First-principles data

| formula | space group | system | functional | remark | result |
|---|---|---|---|---|---|
| PbCd2ZnSe4 | Cm, monoclinic | Li(Zn) center, 1 out of 4 | r2SCAN meta-GGA | doubtful | net magnetic moment of the simulation cell (spin only) 0.304 μ_B; highest spin moment of any atom 0.037 μ_B |
| TaOCl2Br | C2/m | Se substituting for Cl (2-fold site), 1 in 12 | optPBE-vdW | - | net magnetic moment of the simulation cell (spin only) 1.002 μ_B; highest spin moment of any atom 0.525 μ_B |
| Sr3Zr2RuO9 | P4/mmm, tetragonal | Y(Sr) center (site 1 of 2), 1 out of 6 | r2SCAN meta-GGA | doubtful | net magnetic moment of the simulation cell (spin only) 3.08 μ_B |
| Ruddlesden-Popper Sr3Fe2O7 | - | H(O) center (site 1 of 3), 1 out of 28 | HSE06 hybrid DFT | - | net magnetic moment of the simulation cell (spin only) 33 μ_B; highest spin moment of any atom 3.764 μ_B |
| H-type lanthanum disilicate | - | neutral v(La) center (site 2 of 4), simulation box of 44 atoms | DFT-LDA | - | net magnetic moment of the simulation cell (spin only) 3.001 μ_B; highest spin moment of any atom 0.468 μ_B |
| ordered Rb1.5K0.5CuP | Pm, monoclinic | Ba(K) center, 1 out of 6 | WC | doubtful | net magnetic moment of the simulation cell (spin only) 0.240 μ_B; highest spin moment of any atom 0.038 μ_B |
| wolframite-type gallium tantalate | - | Rh(Ta) center, 1 out of 4 | WC | - | net magnetic moment of the simulation cell (spin only) 2 μ_B; highest spin moment of any atom 0.933 μ_B |
| ordered CuIn0.5Al0.5S1.5Se0.5 | P1, triclinic | Mn(Cu) center (site 1 of 2), 1 out of 8 | r2SCAN meta-GGA | - | net magnetic moment of the simulation cell (spin only) 4.056 μ_B; highest spin moment of any atom 4.139 μ_B |
| ordered Ga0.5Al1.5BP3 | C2, monoclinic | Si(P) center (next to 2 Al and 2 B), 1 out of 18 | DFT-LDA | doubtful: the moment doesn't fit the electron count, so bands are partly filled on this k-mesh | net magnetic moment of the simulation cell (spin only) 0.848 μ_B; highest spin moment of any atom 0.311 μ_B |
| Ba2BiTaO6 | R-3 | Zn substituting for Ta, 1 in 4 | HSE06 hybrid DFT | doubtful | net magnetic moment of the simulation cell (spin only) 0.250 μ_B; highest spin moment of any atom 0.019 μ_B |
| CaZnTeO5 | C2/c | neutral Zn vacancy, 32-atom cell | r2SCAN+D3(BJ) | - | net magnetic moment of the simulation cell (spin only) 2 μ_B; highest spin moment of any atom 0.426 μ_B |
| SbI3Cl8 | P-1, triclinic | Se(I) center (next to 2 I), 11.1% Se doping | rev-vdW-DF2 | - | net magnetic moment of the simulation cell (spin only) 1 μ_B; highest spin moment of any atom 0.169 μ_B |